| formula | system | theory | remark | result |
|---|---|---|---|---|
| pristine Cu(100) | surface Cu atom (bonded to 8 Cu, and to O of the adsorbate; 0.1 Å above the adsorbate-free surface's top heavy atom; one of 4 alike) beside intact adsorbed O3, 0.99 nm⁻² coverage | r²SCAN ΔSCF on r²SCAN+rVV10 geometries | at best metastable, as a reacted form is lower | Cu 2p3/2 core-level binding energy (CLBE, Fermi-level reference, aligned to one measured peak) 932.30 eV; copper 2p3/2 core-electron binding energy shift (ΔCEBE) from the same level in the substrate -0.51 eV; Cu 2p3/2 CLS in the initial-state approximation, relative to the substrate peak -0.52 eV; final-state contribution to the Cu 2p3/2 core-level shift relative to the substrate peak 0.01 eV |
| hydroxylated monoclinic HfO2(-111), with 2.3 terminal OH and 2.3 bridging OH per nm² | Cu atom (in C5H12CuSi; bonded to 2 C, and to 2 O of the surface) of the adsorbed product of the step O-H* + Cu(hfac)(vtms) → O-Cu(vtms)* + Hhfac (vtms = vinyltrimethylsilane), coverage 0.76 per nm² | HSE06 ΔSCF on r²SCAN+rVV10 geometries | its lab check passed, but had no case like this; its calibration, in a metal, may not carry over; the product may have lower forms; less sure for a transition metal in a compound | BE(Cu 2p3/2) relative to E_vac of the surface prior to adsorption (single-line experimental calibration) 938.55 eV |
| pristine Cu₂O (111) facet | surface Cu atom (bonded to 2 H and O, and to Si of the adsorbate; 0.3 Å below the adsorbate-free surface's top heavy atom) beside reacted SiH3(NiPr2) (split into C6H16NSi (on Cu and O) and H (on Cu)), 0.81 nm⁻² coverage | HSE06 ΔSCF on r²SCAN+rVV10 geometries | its lab check passed, but had no case like this; another termination may be more stable; the surface is metastable, as it has a lower form; includes a rearrangement of the slab; its calibration, in a metal, may not carry over; other products may be lower; less sure for a transition metal in a compound | BE(Cu 2p3/2) relative to E_vac of the surface prior to adsorption (single-line experimental calibration) 938.21 eV |